Simulation summary

According to RPBE on rescaled r2SCAN geometries, the Cu-N pair (Cu on Mo's site and interstitial N) in Mo [Im-3m] (108-site supercell, 2.49 Å apart, sharing 2 host neighbours, N beside 5 Mo) (remark: not checked against measurements; the interaction reaches far, so further shells and periodic images may matter) has a binding energy (positive if they attract) of 0.094 eV.
According to r2SCAN, an interstitial carbon atom paired with a substitutional phosphorus atom on the ruthenium site in ruthenium metal (Ru) [P6_3/mmc, #194] (96-site supercell, pair distance 1.74 Å, no shared host neighbors, C coordinated to 4 Ru) (remark: not checked against measurements; the interaction reaches far, so further shells and periodic images may matter) has a binding energy (positive if they attract) of 0.390 eV.
At the HSE06+rVV10 on r2SCAN+rVV10 geometries level, Y adatom on suspended single-layer 1H-MoS2 with a single Nb_Mo substitution (remark: the same calculation in r2SCAN+rVV10 missed its lab check) shows a binding energy (at its deepest site, against the free atom, positive if bound) of 4.38 eV, an energy relative to the free atom (at the transition state for passing through) of 0.70 eV, an energy relative to an adatom on the pristine sheet (at its deepest site) of -1.79 eV and an energy relative to an adatom on the pristine sheet (at the transition state for passing through) of 3.29 eV.
At the HSE06+rVV10 on r2SCAN+rVV10 geometries level, one Pb atom on free-standing monolayer 1H-WSe2 with O in place of one Se of the upper face (remark: the same calculation in r2SCAN+rVV10 missed its lab check) shows a binding energy (at its deepest site, against the free atom, positive if bound) of 1.11 eV, an energy relative to the free atom (at the transition state for passing through) of 4.45 eV, an energy relative to an adatom on the pristine sheet (at its deepest site) of -0.16 eV and an energy relative to an adatom on the pristine sheet (at the transition state for passing through) of 5.40 eV.
At the RPBE on rescaled r2SCAN geometries level, the Al-C pair (Al on Si's site and C off-centre on a vacant Ni site) in NiSi [Pnma] (MnP type structure, 96-site supercell, 4.11 Å apart, on lattice sites 4.09 Å apart, sharing 1 host neighbour, C beside 4 Si and 1 Ni) (remark: not checked against measurements; may include binding to the vacancy beside C; the interaction reaches far, so further shells and periodic images may matter) shows a binding energy (positive if they attract) of 0.077 eV.
At the PBEsol on rescaled r2SCAN geometries level, the Ta_Cu–P_Cu defect pair in copper (Cu) [Fm-3m, #225] (supercell, N_sites = 108) (remark: the same calculation in r2SCAN missed its lab check on indium's pairs in Cu and Ag) shows a binding energy (of the most stable configuration found, positive if they attract) of 0.296 eV.
At the RPBE on r2SCAN+rVV10 geometries level, lone scandium atom on a free-standing one-layer 1H-WS2 membrane with a top-side S vacancy dimer (remark: the same calculation in r2SCAN+rVV10 missed its lab check) shows a binding energy (at its deepest site, against the free atom, positive if bound) of 4.16 eV, an energy relative to the free atom (at the transition state for passing through) of 1.23 eV, an energy relative to an adatom on the pristine sheet (at its deepest site) of -2.98 eV and an energy relative to an adatom on the pristine sheet (at the transition state for passing through) of 2.41 eV.
According to rev-vdW-DF2 on r2SCAN+rVV10 geometries, one Li atom on free-standing monolayer h-BN with a single B vacancy, at 4% biaxial tension (remark: the same calculation in r2SCAN+rVV10 missed its lab check) has a binding energy (at its deepest site, against the free atom, positive if bound) of 5.18 eV, an energy relative to the free atom (at the transition state for passing through) of -4.25 eV, an energy relative to an adatom on the pristine sheet (at its deepest site) of -5.00 eV and an energy relative to an adatom on the pristine sheet (at the transition state for passing through) of -4.07 eV.
According to RPBE on rescaled r2SCAN geometries, the Cu–Cu solute pair (both atoms on Ru lattice sites) in ruthenium aluminide (RuAl) [Pm-3m, #221] (CsCl-type structure, 108-site supercell) (remark: not checked against measurements) has a binding energy (of the most stable configuration found, positive if they attract) of 0.019 eV.